| Formula | Symmetry | Case | Theory | Remark | Result |
|---|---|---|---|---|---|
| reaction Cu(hfac)2(g) + Al(CH3CH(CH2)CH3)3(g) → CuAl(s) + 2 Hhfac(g) + 1/2 CH3CH(CH3)CH3(g) + 5/2 CH3C(CH2)CH3(g) | - | Hhfac: hexafluoroacetylacetone (enol), hfac: hexafluoroacetylacetonate | ωB97M-V with measured sublimation enthalpies and rev-vdW-DF2's formation energy of the solid | this method missed its lab check | ΔH_rxn(298 K) 0.34 eV |
| NH3 adsorbed on Ir(111) precovered with 6.8 CN per nm² | - | 1.03 nm² cell | rev-vdW-DF2 | this method missed its lab check on clean surfaces; the search may have missed a lower arrangement of the layer | E_ads (negative if bound) -2.13 eV; ΔΔE_ads vs. clean surface (positive = weaker binding) -0.83 eV |
| amorphous InGaZnO4 quenched at 3 K/ps | - | Ga atom (with a share of the trapped electrons; neighbours O at 1.86, 1.91 and 1.95 Å; nearest metal Ga at 2.35 Å; 1.95 Å from the defect) at an O vacancy holding one H (charge -1; as H on metal; the missing O was bonded to 3 Ga; nearest metals Ga at 1.7 Å, Ga at 2.0 Å, Ga at 2.2 Å, Ga at 3.0 Å and Zn at 3.3 Å) | r2SCAN ΔSCF | not checked against measurements; a learned potential made the glass; metals trap two of the electrons, and in HSE06 such forms are almost never as stable as charge +1; without the cell's charged background, about 0.2 eV higher per unit of positive charge | ΔBE(Ga 2p) relative to the Ga mean in the defect-free film -0.15 eV |
| aqueous hydrolysis of the Si–O bond in the Zr silicate model cluster Si(OH)3-OZr(OH)3 with the assistance of H3PO4 | - | 3 extra explicit H2O, [etchant] = 1 M, associative pathway | B3LYP-D4/C-PCM | this method missed its lab check; the metal has fewer neighbors than in many solids, so may react far more easily than its film; the metal may hold too few waters; forms with a further bridge, which can be much lower, were left out | ΔG at 25 °C from the lower to the upper of the two points defining the ωB97M-V barrier 89.4 kJ mol⁻¹ |
| β-Si3N4(10-10) with 4.5 NH2/nm² and 4.5 NH/nm² | - | band of the Si-N stretch of NH2 bonded to Hf and Si (mixed with the rock of NH2 bonded to Hf and Si; one mode per cell) at the reacting site after the step N-H* + HfCl4 → N-HfCl3* + HCl, lateral cell size 1.3 nm² | r2SCAN+rVV10 | the product may have lower forms | d_avg of the bonds involved in the stretching mode 1.797 Å; Cartesian force constant of the bonded pair projected onto the bond axis 12.4 eV/Å²; assigned motion's contribution to the vibrational band 61 % |
| wurtzite aluminium nitride | P63mc | V_Al–Zr_Al center, charge +1, spin 3/2, about Cs symmetry, nucleus: Al with 4 N at 1.87 to 1.88 Å, 1.88 Å from the atom with the most spin, mean of 2 alike | PBEsol on HSE06 geometries | the ground state is unsure | aluminum-27 nuclear quadrupole coupling eQV_zz/h 2.76 MHz; ∫(ρ↑ − ρ↓) dV over the atom's Voronoi cell 0.002 electrons |
| [Au(C2H7NO)2(H2O)]3+ cation in aqueous media | - | square planar, singlet, ligand bound by 1 alcohol OH and 2 amine N, protonated at alcohol O and coordinated alcohol O; ligand, in any protonation state: ethanolamine | B3LYP-D4/C-PCM with no outer waters | - | O–H bond length for the most positively charged H 0.979 Å; zero-point vibrational energy 608.6 kJ mol⁻¹; coordination number of gold 4 |
| gallium(III) nitride | P63mc | N_i at a perfect screw dislocation on the basal plane, Burgers vector 1/3⟨11-20⟩, line along ⟨11-20⟩, core structure: shuffle set, in the middle of a six-membered ring, one defect per 12.7 Å of line | r2SCAN meta-GGA | - | distance of the lowest-energy site from the dislocation core centre, charge state 0 1.3 Å; excess Voronoi volume, in the undecorated dislocation core, of the lowest-energy site for defect charge 0 2.0 % |